Simulation summary

- amorphous sp²-bonded BN, reaction B-N + NH3 → B-NH2 + H-N of one molecule with one B-N bond, at one 1.47 Å bond picked as typical, with the attacked B bonded to 3 N, and the leaving N to 3 B at angles of 110° and 122° to the bond, at the transition state: r2SCAN+rVV10 (remark: the glass is a bond-switching model; the attacked bond doesn't fully break) imaginary vibrational frequency with the remaining glass atoms frozen 1452 cm^-1, d(B–N) between the attacked and leaving atoms 1.65 Å, B–N distance (attacked atom to the molecule's N) 1.64 Å, internuclear distance r from the transferred H to the N of the attacking molecule 1.38 Å, distance of the transferred hydrogen atom from the leaving nitrogen atom 1.26 Å
- gaseous SnMe3(CH2Ph)⁺, doublet, cation of: (benzyl)trimethyltin: ωB97X-D3(BJ) distance from the Sn centre to the nearest ligand C atom 2.111 Å, maximum Sn–C distance (central atom to ligand) 2.379 Å, smallest C–Sn–C bond angle 96 deg, largest ∠C–Sn–C 117 deg
- amorphous multicomponent oxide with In, Ga and Zn cations in a mole ratio of 1:3:6, O atom (bonded to 1 In and 3 Zn; 3.27 Å from the defect) at an O vacancy holding one H (charge +1; as H on metal; the missing O was bonded to 1 In and 2 Zn; nearest metals Zn at 1.9 Å, In at 2.1 Å, Zn at 2.4 Å, Zn at 3.0 Å and Zn at 3.0 Å): r2SCAN meta-GGA (remark: such values missed their lab check; a learned potential made the glass) ¹⁷O quadrupolar coupling constant C_Q 1.80 MHz, ηQ 0.58
- gas-phase dissociative ionization e⁻ + SeMe(SH) → Se(SH) + CH3⁺ + 2 e⁻: CCSD(T)//ωB97X-D3(BJ) (remark: not checked against measurements) thermochemical reaction threshold ΔE(0 K) 12.19 eV
- a-Ga-Zn-O (cation ratio Ga:Zn = 1:5), O atom (bonded to 1 Ga and 3 Zn at 1.88 to 2.02 Å), defect-free, quenched sample 1: LAK on r2SCAN geometries (remark: such values missed their lab check; a learned potential made the glass) ¹⁷O quadrupolar coupling constant C_Q 2.81 MHz
- gaseous TiCl2(NH3)⁻, doublet, anion of: amminedichlorotitanium: ωB97X-D3(BJ) (remark: a ground state's spin is unsure) charge on the Ti atom from Hirshfeld population analysis (HPA) -0.08 e, minimum Hirshfeld atomic charge q(Cl) -0.38 e, most positive chlorine Hirshfeld atomic charge -0.36 e, Hirshfeld charge on the NH3 ligand -0.18 e, spin population (Hirshfeld) of the titanium atom 1.44, lowest spin population on an individual chlorine atom from Hirshfeld analysis 0.00
- gaseous tert-butanol (tBuOH), C atom (bonded to O and 3 C), isolated molecule: RPBE ΔSCF on r2SCAN+rVV10 geometries C 1s CEBE (vs. vacuum, calibrated to one measured line) 292.13 eV, ΔBE(C 1s) vs. gas-phase CH4 (reference C bonded to 4 H) 1.29 eV
- amorphous multicomponent oxide with In, Ga and Zn cations in a mole ratio of 3:1:1, Ga atom (bonded to 4 O at 1.81 to 1.91 Å), defect-free, quenched sample 2: HSE06 on r2SCAN geometries (remark: such values missed their lab check; a learned potential made the glass) ⁷¹Ga quadrupolar coupling constant C_Q -15.0 MHz
- SiClF2 adsorbed at the (011) face of IrSi with Si termination (axis convention b < a < c): optB88-vdW//rev-vdW-DF2 (remark: the same calculation in rev-vdW-DF2 missed its lab check; some starts fell apart, so it may be short-lived) ΔE_form (ref. HF(g), SiH4(g), HCl(g), H2(g)) -4.84 eV
- InGaZnO4 in a low-density amorphous state at 4.75 g/cm³, Ga atom (bonded to 4 O; 3.72 Å from the defect) at interstitial H (charge +1; as a hydroxyl; nearest metals In at 2.5 Å, In at 2.5 Å, Zn at 2.6 Å, In at 2.7 Å and In at 2.7 Å): HSE06 on r2SCAN geometries (remark: such values missed their lab check; a learned potential made the glass; the sign means little, as η is near 1) ⁷¹Ga quadrupolar coupling constant C_Q 8.2 MHz
- amorphous SiO2 with a methylated surface, used as a model of SiOCH, having 2.8 Si-CH3 and 1.4 OH per square nanometer, (tert-butylimido)tris(dimethylamido)tantalum adsorbed on a full inhibitor layer of (dimethylamino)trimethylsilane (bound by SiMe3(NMe2) + H* → SiC3H9* + C2H7N; 0.7 per nm²), 1.45 nm² cell, gas at 10 Pa: transition-state theory on optB88-vdW//r2SCAN+rVV10 (remark: not checked against measurements; one patch of a glass that a learned potential made; the slab may have a lower form; with estimated vibrations) log10 of the equilibrium fractional coverage of the molecular (non-dissociated) precursor state at 250 °C, ignoring its reactions -4.4
- AsH3⁺ + GaCl3 + 2e⁻ fragmentation channel of gas-phase GaCl3(AsH3) under electron impact: B2GP-PLYP-D3(BJ)//ωB97X-D3(BJ) (remark: not checked against measurements) thermochemical reaction threshold ΔE(0 K) 10.29 eV